DFT results

r2SCAN+SOC gives ordered Ba0.5Sr1.5Zn (P4mm) (+1% [001] uniaxial strain) a cell volume per atom of 39.1 A^3/atom. LDA (VWN) predicts that HfRhPtPd (Pmmm) has a N(E) within ~0.2 eV of E_F of 0.754 states/eV per atom and a mean Fermi speed of 3.330 10⁵ m/s. HSE06+D3(BJ) gives beta-HgS (F-43m) (remark: doubtful: it includes the strain energy of another functional's geometry) a heat of formation of -0.29 eV/atom. In experiments on it, the formation enthalpy is -53.6 kJ/mol (black, cubic). rSCAN predicts that ZrTiPd (P4/nmm) ((001)-plane biaxial strain: -0.8%) has a theoretical electronic band gap of 0.00 eV. DFT (PBEsol) gives AgInSnS4 (I-4) a cell volume per atom of 24.3 A^3/atom. rVV10 predicts that 1T-ZrTe2 (P-3m1) (+2% [11-20] uniaxial strain) (remark: without LO-TO splitting) has a maximum zone-center phonon frequency (no LO-TO splitting) of 201 1/cm. SCAN+rVV10 gives KRbGeAs2 (Ima2) a directional harmonic mean hole mass ⟨1/m_h*⟩⁻¹ of 1.016 mₑ. DFT (PBEsol) gives BaSrSbF (P4/nmm) a cell volume per atom of 30.7 A^3/atom.